Calculated properties

| compound | symmetry | case | functional | remark | result |
|---|---|---|---|---|---|
| NbCo$_{2}$Cu | Fm-3m | neutral vacancy on the Co sublattice (V$_{Co}$), 32-atom supercell, referenced to the pure elements | OFR2 | doubtful: it includes the strain energy of another functional's geometry | E$_{form}$ 1.16 eV |
| RbH$_{2}$SeI | Pmma | - | PBEsol+D3(BJ) | doubtful: it includes the strain energy of another functional's geometry | formation energy from the elements -0.67 eV atom⁻¹ |
| Sc$_{3}$RuPt$_{2}$ | - | (10-10)-oriented film, slab thickness ca. 12 Å, Miller indices {211} in the underlying cubic lattice, Cu substitution at the outermost Pt positions | MS1 | doubtful | density of states within about 0.2 eV of the Fermi energy 0.526 states/eV per atom |
| TiBr2 | C2/m | sheet, 2 layers | HSE06+D3 | - | energy of cleavage 0.23 J/m2 |
| ZrTe | P-6m2 | vanadium-on-Zr substitution, sublattice concentration 1/18 | r²SCAN+rVV10 | - | density of states within about 0.4 eV of the Fermi energy 0.299 states/eV per atom; DOS spin polarization near E$_{F}$ 28.14 %; M$_{tot}$ per cell 1.279 μB; maximum spin magnetic moment on a single atom 2.474 μB |
| La$_{4}$BiAsPTe | P2/m | - | GGA-PBEsol | - | density of states within about 0.4 eV of the Fermi energy 0.346 states/eV per atom; formation energy referenced to the P2/m phases of La$_{4}$BiAs$_{2}$Te and La$_{4}$BiP$_{2}$Te 1.104 meV atom⁻¹ |
| Bi2Sb4Se4Te5 | Cm | sheet, 1 layer | r²SCAN+D3(BJ) | - | ⟨d$_{NN}$⟩ 2.889 Å; out-of-plane distance between the outermost atoms 7.549 Å; lattice parameter along the a axis 4.194 Å; cell length b 21.76 Å |
| TaNbMoP$_{3}$ | Amm2 | Zr-on-Nb substitution (Zr$_{Nb}$), sublattice concentration 1/5 | r2SCAN meta-GGA | - | density of states within about 0.4 eV of the Fermi energy 0.269 states/eV per atom |
| La2Y3 | R-3m | - | vdW-DF2 | - | density of states within about 0.2 eV of the Fermi energy 1.439 states/eV per atom |
| Cd$_{2}$ZnSeTe$_{2}$ (100) | Cmc2$_{1}$ | t$_{film}$ = 6.6 Å | sX-LDA | - | ionization potential (IP) 6.15 eV |
| Pt$_{2}$BiTe$_{3}$ | P-3m1 | neutral antisite Te on the Bi sublattice (Te$_{Bi}$), 36-atom supercell, referenced to the pure elements | r²SCAN-L | doubtful: it includes the strain energy of another functional's geometry | E$_{form}$ -0.31 eV |
| Ca2Zn4InGa3 | C222 | Li substituting for Zn (site 1 of 3), 1 in 12 | HSE06 hybrid DFT | - | density of states within about 0.4 eV of the Fermi energy 0.316 states/eV per atom |
| La$_{2}$Sc$_{3}$ (11-20) | R-3m | t$_{film}$ = 5.1 Å | HSEsol | doubtful: it includes the strain energy of another functional's geometry | surface energy σ 1.12 J/m2 |
| Ba$_{2}$GaTe$_{4}$ | P2$_{1}$/m | neutral interstitial H atom (H$_{i}$), 28-atom simulation cell | r2SCAN meta-GGA | - | greatest distance moved by any host atom 0.339 Å |
| PbZrF$_{6}$ (110) | Cmme | t$_{film}$ = 12.5 Å | HSE06 hybrid DFT | - | calculated smallest direct gap 6.766 eV |
| InGaNSb | Pmn21 | (100) surface, 9.6 Å film | GAM | doubtful: it includes the strain energy of another functional's geometry | surface energy σ 0.10 J/m2 |
| Mg$_{6}$Cd$_{9}$Bi$_{2}$Se$_{13}$ | P1 | closely spaced dopants | r2SCAN meta-GGA | - | closest separation of the Bi atom pair 3.160 Å |
| SrInAlTe4 | - | (100) film, about 12 Å thick (on the ordered crystal's own axes), with Se for the outermost Te | DFT-LDA | - | CBM depth below vacuum 4.54 eV |
| ordered Cd$_{0.2}$Zn$_{0.8}$O (100) | I-4 | t$_{film}$ = 3.7 Å | optPBE-vdW | - | ionization potential (IP) 6.35 eV |
| TiMo2Se2Te4 | P3m1 | Sb substituting for Te (site 2 of 4), 1 in 16 | HSE06 hybrid DFT | doubtful: a hybrid seldom loses a moment, so this one has probably kept a false state from its start | calculated highest occupied to lowest unoccupied eigenvalue gap 0.000 eV; M$_{tot}$ per cell 0.000 μB; maximum spin magnetic moment on a single atom 0.002 μB |
| Sr$_{3}$SiO (001) | Pnma | t$_{film}$ = 14.1 Å | r2SCAN meta-GGA | - | surface energy σ 0.64 J/m2 |
| W3Mo2S5Se5 | Cm | - | r²SCAN+D3(BJ) | doubtful | conduction-band effective mass 0.63 m0 |
| MgSnN2 | Pna21 | (100) surface, 11.8 Å film | HSE06 hybrid DFT | - | ⟨d$_{NN}$⟩ 2.013 Å; slab thickness between the outermost nuclei 9.864 Å; shortest interatomic distance 1.957 Å |
| ordered Hf$_{0.75}$Ti$_{0.25}$S$_{0.5}$Se$_{1.5}$ | P3m1 | Bi-on-Se substitution (Bi$_{Se}$) (site 4 of 6), sublattice concentration 1/18 | rVV10 | - | calculated highest occupied to lowest unoccupied eigenvalue gap 0.000 eV |
| Ag$_{3}$NbS$_{4}$ | P-43m | - | HSE06 hybrid DFT | - | lattice parameter along the a axis 6.122 Å |
| CsRbAg2HfSe4 | P2 | neutral Ag vacancy (site 2 of 2), 36-atom cell, from the pure elements | r²SCAN+D3(BJ) | doubtful: it includes the strain energy of another functional's geometry | E$_{form}$ 1.36 eV |
| Ir$_{2}$PtNiAl$_{4}$ | P4mm | neutral vacancy on the Al sublattice (V$_{Al}$) (next to 6 Al, 4 Ir and 4 Pt), 32-atom simulation cell | HSE06 hybrid DFT | - | density of states within about 0.4 eV of the Fermi energy 0.246 states/eV per atom |
| Ba$_{2}$As | Fm-3m | neutral antisite Ba on the As sublattice (Ba$_{As}$), 24-atom simulation cell | HISS | - | density of states within about 0.4 eV of the Fermi energy 0.506 states/eV per atom |
| ordered Sn$_{0.0625}$Ge$_{0.75}$Si$_{0.1875}$ | Pm | neutral antisite Ge on the Si sublattice (Ge$_{Si}$) (site 3 of 3), 32-atom simulation cell | r2SCAN meta-GGA | - | average outward relaxation of the first-neighbor shell around the defect 0.036 Å; greatest distance moved by any host atom 0.047 Å |
| AuBi$_{2}$Te (11-20) | R-3m | t$_{film}$ = 4.2 Å | r2SCAN meta-GGA | - | work function Φ 4.08 eV |
| ordered Ba$_{2}$As$_{0.5}$P$_{0.5}$ (101) | P4/mmm | t$_{film}$ = 8.8 Å | HSE06 hybrid DFT | - | ionization potential (IP) 1.81 eV |
| Mg$_{2}$YAu$_{2}$ (100) | I4/mmm | t$_{film}$ = 8.1 Å | r2SCAN meta-GGA | - | work function Φ 3.65 eV |